oxygen on Be(0001) at +10% strain | r²SCAN (VASP) | oxygen adsorption energy (θ = 1/4 ML) -4.70 eV | differential O chemisorption energy (1/4 → 1/2 ML) -5.60 eV | adsorption energy E_ads of the O added between 1/2 and 1 ML -5.52 eV | work function at 1/4 ML relative to the clean surface -1 eV | vertical vibrational frequency of oxygen at a coverage of 1/4 monolayer 273 cm-1
O_ads on Re/Ru(0001) capped with one monolayer of Tc | r²SCAN (our DFT code) | oxygen adsorption energy (θ = 1/4 ML) -3.82 eV | differential O chemisorption energy (1/4 → 1/2 ML) -3.58 eV | adsorption energy E_ads of the O added between 1/2 and 1 ML -3.13 eV | work function at 1/4 ML relative to the clean surface 0.24 eV | vertical vibrational frequency of oxygen at a coverage of 1/4 monolayer 537 cm-1
O* on the Os(0001)-supported Re monolayer | the mean of r²SCAN and BEEF-vdW | oxygen adsorption energy (θ = 1/4 ML) -3.45 eV | differential O chemisorption energy (1/4 → 1/2 ML) -3.32 eV | adsorption energy E_ads of the O added between 1/2 and 1 ML -3.02 eV | work function at 1/4 ML relative to the clean surface -0.02 eV | vertical vibrational frequency of oxygen at a coverage of 1/4 monolayer 537 cm-1 | surface–subsurface layer swap energy with adsorbed O 0.27 eV per atom
O/W(110) at +4% strain | PET-MAD (a learned potential) | oxygen adsorption energy (θ = 1/4 ML) -4.95 eV | differential O chemisorption energy (1/4 → 1/2 ML) -5.03 eV | adsorption energy E_ads of the O added between 1/2 and 1 ML -4.45 eV | vertical vibrational frequency of oxygen at a coverage of 1/4 monolayer 467 cm-1
oxygen on Re(0001) | r²SCAN (our DFT code, four layers) | oxygen adsorption energy (θ = 1/4 ML) -3.84 eV | differential O chemisorption energy (1/4 → 1/2 ML) -3.72 eV | adsorption energy E_ads of the O added between 1/2 and 1 ML -3.30 eV | work function at 1/4 ML relative to the clean surface 0.10 eV
O/Ru(0001) at +2.5% strain | PET-MAD (a learned potential) | oxygen adsorption energy (θ = 1/4 ML) -3.86 eV | differential O chemisorption energy (1/4 → 1/2 ML) -3.47 eV | adsorption energy E_ads of the O added between 1/2 and 1 ML -2.59 eV | vertical vibrational frequency of oxygen at a coverage of 1/4 monolayer 497 cm-1
O-covered Al(111) | RPA (VASP) | oxygen adsorption energy (θ = 1/4 ML) -4.39 eV | differential O chemisorption energy (1/4 → 1/2 ML) -4.90 eV
O/Cu(111) at +6% strain | HSE06 (VASP) | oxygen adsorption energy (θ = 1/4 ML) -1.23 eV | differential O chemisorption energy (1/4 → 1/2 ML) -0.262 eV | adsorption energy E_ads of the O added between 1/2 and 1 ML 1.30 eV | work function at 1/4 ML relative to the clean surface 0.93 eV
oxygen adlayer on an Os(0001) slab at +3% strain with the second metal layer replaced by Ir | PET-MAD (a learned potential) | oxygen adsorption energy (θ = 1/4 ML) -4.13 eV | differential O chemisorption energy (1/4 → 1/2 ML) -3.34 eV | adsorption energy E_ads of the O added between 1/2 and 1 ML -2.78 eV | vertical vibrational frequency of oxygen at a coverage of 1/4 monolayer 487 cm-1
oxygen on Zr(0001) | r²SCAN (VASP, free layers: 2, k points: 12, layers: 4) | oxygen adsorption energy (θ = 1/4 ML) -6.30 eV | differential O chemisorption energy (1/4 → 1/2 ML) -6.13 eV | adsorption energy E_ads of the O added between 1/2 and 1 ML -5.44 eV | work function at 1/4 ML relative to the clean surface -0.23 eV | vertical vibrational frequency of oxygen at a coverage of 1/4 monolayer 435 cm-1
O/Pt(111) at -1.3% strain | the mean of r²SCAN and BEEF-vdW (remark: the structure didn't stay intact) | oxygen adsorption energy (θ = 1/4 ML) -0.925 eV | differential O chemisorption energy (1/4 → 1/2 ML) -0.361 eV | adsorption energy E_ads of the O added between 1/2 and 1 ML 0.874 eV | vertical vibrational frequency of oxygen at a coverage of 1/4 monolayer 474 cm-1 | surface–subsurface layer swap energy with adsorbed O 0.00 eV per atom
oxygen on Pd(111) at +3.5% strain | PET-MAD (a learned potential) | oxygen adsorption energy (θ = 1/4 ML) -2.42 eV | differential O chemisorption energy (1/4 → 1/2 ML) -1.85 eV | adsorption energy E_ads of the O added between 1/2 and 1 ML -0.592 eV | vertical vibrational frequency of oxygen at a coverage of 1/4 monolayer 420 cm-1
O/Hf(0001) at -4% strain | BEEF-vdW (Quantum ESPRESSO, free layers: 2, layers: 4) | oxygen adsorption energy (θ = 1/4 ML) -5.76 eV | differential O chemisorption energy (1/4 → 1/2 ML) -5.53 eV | adsorption energy E_ads of the O added between 1/2 and 1 ML -4.78 eV | work function at 1/4 ML relative to the clean surface -0.18 eV | vertical vibrational frequency of oxygen at a coverage of 1/4 monolayer 447 cm-1
O_ads on Os/Ru(0001) capped with one monolayer of Ti | PET-MAD (a learned potential) | oxygen adsorption energy (θ = 1/4 ML) -6.17 eV | differential O chemisorption energy (1/4 → 1/2 ML) -6.08 eV | adsorption energy E_ads of the O added between 1/2 and 1 ML -5.53 eV | vertical vibrational frequency of oxygen at a coverage of 1/4 monolayer 547 cm-1
O* on the Mo(110)-supported Mg monolayer | PET-MAD (a learned potential) | oxygen adsorption energy (θ = 1/4 ML) -5.35 eV | differential O chemisorption energy (1/4 → 1/2 ML) -5.75 eV | adsorption energy E_ads of the O added between 1/2 and 1 ML -2.92 eV | vertical vibrational frequency of oxygen at a coverage of 1/4 monolayer 279 cm-1
-2.5%-strained Al(1 ML)/Mo(110) surface with adsorbed oxygen | HSE06 (our DFT code) | oxygen adsorption energy (θ = 1/4 ML) -4.54 eV | differential O chemisorption energy (1/4 → 1/2 ML) -4.02 eV | adsorption energy E_ads of the O added between 1/2 and 1 ML -4.96 eV | work function at 1/4 ML relative to the clean surface 0.17 eV
oxygen on a monolayer of Pt on Pd on Nb(110) at +2% strain | PET-MAD (a learned potential) | oxygen adsorption energy (θ = 1/4 ML) -2.83 eV | differential O chemisorption energy (1/4 → 1/2 ML) -2.06 eV | adsorption energy E_ads of the O added between 1/2 and 1 ML -0.992 eV | vertical vibrational frequency of oxygen at a coverage of 1/4 monolayer 341 cm-1
O/Ag(111) at +2% strain | HSE06 (VASP, free layers: 2, k points: 12, layers: 4) | oxygen adsorption energy (θ = 1/4 ML) 0.0559 eV | work function at 1/4 ML relative to the clean surface 1.36 eV
oxygen on a monolayer of Fe on Cu(111) at -1.5% strain | r²SCAN (VASP) | oxygen adsorption energy (θ = 1/4 ML) -3.29 eV | differential O chemisorption energy (1/4 → 1/2 ML) -2.43 eV | adsorption energy E_ads of the O added between 1/2 and 1 ML -1.56 eV | vertical vibrational frequency of oxygen at a coverage of 1/4 monolayer 527 cm-1
oxygen on a monolayer of Tc on W on Tc(0001) at +7.5% strain | the mean of r²SCAN and BEEF-vdW | oxygen adsorption energy (θ = 1/4 ML) -3.97 eV | differential O chemisorption energy (1/4 → 1/2 ML) -3.74 eV | adsorption energy E_ads of the O added between 1/2 and 1 ML -2.67 eV | vertical vibrational frequency of oxygen at a coverage of 1/4 monolayer 446 cm-1 | surface–subsurface layer swap energy with adsorbed O -0.097 eV per atom
+2%-strained Pt(1 ML)/Au(111) surface with adsorbed oxygen | r²SCAN (our DFT code) | oxygen adsorption energy (θ = 1/4 ML) -2.04 eV | differential O chemisorption energy (1/4 → 1/2 ML) -1.36 eV | adsorption energy E_ads of the O added between 1/2 and 1 ML 0.155 eV | vertical vibrational frequency of oxygen at a coverage of 1/4 monolayer 382 cm-1
oxygen adlayer on an Al(111) slab at -0.5% strain with the second metal layer replaced by Ag | PET-MAD (a learned potential) | oxygen adsorption energy (θ = 1/4 ML) -5.33 eV | differential O chemisorption energy (1/4 → 1/2 ML) -5.75 eV | adsorption energy E_ads of the O added between 1/2 and 1 ML -6.37 eV | vertical vibrational frequency of oxygen at a coverage of 1/4 monolayer 409 cm-1
O/Pb(111) at +4% strain | the mean of r²SCAN and BEEF-vdW (remark: the structure didn't stay intact) | oxygen adsorption energy (θ = 1/4 ML) -1.48 eV | differential O chemisorption energy (1/4 → 1/2 ML) -1.24 eV | adsorption energy E_ads of the O added between 1/2 and 1 ML -1.65 eV | work function at 1/4 ML relative to the clean surface -0.17 eV | surface–subsurface layer swap energy with adsorbed O 0.00 eV per atom
O* on the Ru(0001)-supported Tc monolayer | the mean of r²SCAN and BEEF-vdW | oxygen adsorption energy (θ = 1/4 ML) -3.69 eV | differential O chemisorption energy (1/4 → 1/2 ML) -3.33 eV | adsorption energy E_ads of the O added between 1/2 and 1 ML -2.93 eV | work function at 1/4 ML relative to the clean surface 0.20 eV | vertical vibrational frequency of oxygen at a coverage of 1/4 monolayer 517 cm-1 | surface–subsurface layer swap energy with adsorbed O 0.25 eV per atom
O_ads on Ti/Au(111) capped with one monolayer of Rh | PET-MAD (a learned potential) | oxygen adsorption energy (θ = 1/4 ML) -3.15 eV | differential O chemisorption energy (1/4 → 1/2 ML) -2.03 eV | adsorption energy E_ads of the O added between 1/2 and 1 ML -0.957 eV | vertical vibrational frequency of oxygen at a coverage of 1/4 monolayer 308 cm-1
oxygen adlayer on an Al(111) slab at -4.9% strain with the second metal layer replaced by V | PET-MAD (a learned potential) | oxygen adsorption energy (θ = 1/4 ML) -5.07 eV | differential O chemisorption energy (1/4 → 1/2 ML) -5.04 eV | adsorption energy E_ads of the O added between 1/2 and 1 ML -5.55 eV | vertical vibrational frequency of oxygen at a coverage of 1/4 monolayer 434 cm-1
oxygen on Ir(111) at +5% strain | HSE06 (VASP, free layers: 2, layers: 4) | oxygen adsorption energy (θ = 1/4 ML) -2.28 eV | work function at 1/4 ML relative to the clean surface 0.25 eV
oxygen on Co(0001) at +0.8% strain | r²SCAN (VASP, free layers: 2, k points: 12, layers: 4) | oxygen adsorption energy (θ = 1/4 ML) -2.78 eV | differential O chemisorption energy (1/4 → 1/2 ML) -1.91 eV | adsorption energy E_ads of the O added between 1/2 and 1 ML -1.07 eV | work function at 1/4 ML relative to the clean surface 0.57 eV
O-covered Th–Pb–Th(111) surface | PET-MAD (a learned potential) | oxygen adsorption energy (θ = 1/4 ML) -6.92 eV | differential O chemisorption energy (1/4 → 1/2 ML) -6.57 eV | adsorption energy E_ads of the O added between 1/2 and 1 ML -6.64 eV | vertical vibrational frequency of oxygen at a coverage of 1/4 monolayer 405 cm-1
O* on the Pt(111)-supported Al monolayer | PET-MAD (a learned potential) | oxygen adsorption energy (θ = 1/4 ML) -5.45 eV | differential O chemisorption energy (1/4 → 1/2 ML) -6.09 eV | adsorption energy E_ads of the O added between 1/2 and 1 ML -6.62 eV | vertical vibrational frequency of oxygen at a coverage of 1/4 monolayer 466 cm-1
oxygen chemisorbed on a one-atom-thick technetium overlayer on platinum on the (111) face of palladium at -2 percent strain | r²SCAN (our DFT code) | oxygen adsorption energy (θ = 1/4 ML) -3.53 eV | differential O chemisorption energy (1/4 → 1/2 ML) -3.45 eV | adsorption energy E_ads of the O added between 1/2 and 1 ML -3.06 eV | vertical vibrational frequency of oxygen at a coverage of 1/4 monolayer 512 cm-1
O-covered Nb–Ir–Nb(110) surface | PET-MAD (a learned potential) | oxygen adsorption energy (θ = 1/4 ML) -6.54 eV | differential O chemisorption energy (1/4 → 1/2 ML) -5.92 eV | adsorption energy E_ads of the O added between 1/2 and 1 ML -5.00 eV | vertical vibrational frequency of oxygen at a coverage of 1/4 monolayer 470 cm-1